{"compound": "Ti substituting for In near the a-HfO2/a-In3GaZn2O8 interface", "system": "site in the amorphous In3GaZn2O8 film, 0.9 Å off interface 2, CN = 6 (O)", "method": "HSE06 hybrid DFT", "remark": "one site in one model", "net spin magnetic moment in charge state +1 [Bohr magnetons]": 0.00, "minimum bond length at the Ti atom (Ti–O bond), charge state +1 [Å]": 1.763, "intrinsic atomic orbital charge, Ti atom, q = +1 [e]": 1.54}
{"compound": "diamond cubic Si", "space_group": "Fd-3m", "system": "S on Si's site, neutral, 1e20 defects/cm³", "method": "r²SCAN + T-matrix and Boltzmann transport", "remark": "this method missed its lab check; rough, as its electronic state depends on the k-points; sensitive to a small gap between the defect's levels", "lattice thermal conductivity reduction at 300 K [%]": 65, "Δ(1/κ) at 300 K [m K/kW]": 11}
{"compound": "interstitial H near the interface of orthorhombic Hf0.5Zr0.5O2(100) on amorphous Al2O3", "system": "2.1 Å into the amorphous Al2O3 from interface 2, bonded to 1 O at charge +1, bonded to 1 Al at charge -1", "method": "HSE06 hybrid DFT", "remark": "one site in one model", "net spin magnetic moment in charge state +1 [Bohr magnetons]": 0.00, "minimum bond length at the H atom (H–O bond), charge state +1 [Å]": 1.011, "intrinsic atomic orbital charge, H atom, q = +1 [e]": 0.38}
{"compound": "SiH2I2* dissociation to SiHI2* + H* on the (111) face of Si-terminated NiSi2 carrying 7.8 CO per nm²", "system": "A = 1.15 nm²", "method": "optB88-vdW//rev-vdW-DF2", "remark": "the same calculation in rev-vdW-DF2 missed its lab check on clean surfaces' barriers; the surface itself rearranges; the layer rearranges into a lower form than its reference; the layer has a lower arrangement that the search missed; counts from the reactant's rearranged layer; the top may be too high, as its layer is in a higher form than the reactant's; the layer is metastable", "reaction barrier measured from the adsorbed reactant [eV]": 1.08}
{"compound": "aqueous cleavage of the Si-H bond of Si-H on the dimer of a nine-atom cage cut from Si(100) and capped with H (a cluster model of silicon) by HF2⁻ with NH4⁺", "system": "3 additional explicit water molecules, 1 M preassociated etchant, associative pathway", "method": "ωB97M-V/SMD//B3LYP-D4", "remark": "this method missed its lab check", "gas-phase electronic contribution to the activation free energy at 25 °C [kJ/mol]": 73.3, "implicit solvation term in ΔG‡ (25 °C) [kJ/mol]": -2.3, "zero-point vibrational energy (ZPVE) contribution to the Gibbs energy of activation at 25 °C [kJ/mol]": -4.9, "thermal enthalpy contribution to the Gibbs free energy of activation at 25 °C [kJ/mol]": 3.4, "entropic contribution (−TΔS‡) to the Gibbs free energy of activation at 25 °C [kJ/mol]": 48.1}
{"compound": "initially bare (110)-oriented rutile TiO2 after a surface uptake of 7.8 × 10¹⁴ HBr/cm²", "system": "reaction HBr(g) → HBr(surface, split or whole), cell area 1.15 nm²", "method": "r²SCAN+rVV10", "remark": "not checked against measurements; a rebuilt layer, which a real surface needn't reach; sensitive to the slab's thickness", "mean energy of reaction for building up this coverage from zero [eV]": -0.88, "interval-averaged reaction energy (coverage from 5.2/nm² to the current coverage) [eV]": -0.31}
{"compound": "Q³ α-cristobalite SiO2(101) surface (4.9 SiOH nm⁻²)", "system": "band of the Si-O stretch of OH bonded to Si (mixed with the motion of the slab's own bonds; one mode per cell) at the reacting site before the step O-HfCl3* + H2S → O-HfCl2(SH)* + HCl (earlier: HfCl4 binds at O-H and loses Cl as HCl), simulation cell of 1.6 nm²", "method": "DFT (PBEsol)", "remark": "not checked against measurements; rough, from few k-points", "integrated IR absorption intensity per cell, summed over both in-plane polarisations [km/mol]": 37}
{"compound": "glassy Al3O3N", "system": "reaction Al-N + H2 → Al-H + H-N of one molecule with one Al-N bond, d(Al–N) = 1.93 Å at one site picked for a low product energy, attacked Al coordination 2 O + 2 N, leaving N coordination 4 Al, ∠ to bond 100°, 107°, 107°", "method": "r²SCAN+rVV10", "remark": "this method missed its lab check on reaction energies; a learned potential made the glass; other bonds change too; the search is unsure in glasses with a metal", "reaction free energy (25 °C, 1 bar of each gas) [eV]": 0.63, "reaction free energy (400 °C, 1 bar of each gas) [eV]": 1.15, "reaction free energy (900 °C, 1 bar of each gas) [eV]": 1.86}